DFT results

Compound & Symmetry & System & Theory & Remark & Activation energy for Zr-vacancy-mediated diffusion at equilibrium under Zr-rich conditions, referenced to the most stable site [eV] & Activation energy for Zr-vacancy-mediated diffusion at equilibrium under B-rich conditions, referenced to the most stable site [eV] \\
\hline
ZrB2 & P6/mmm & dissolved Cd, rich limits set by the pure elements or spontaneous vacancies, ignoring other compounds & PBEsol on r2SCAN geometries & the same calculation in r2SCAN missed its lab check; may not be converged with the cell's size; this route is in doubt & 11.94 & 7.65 \\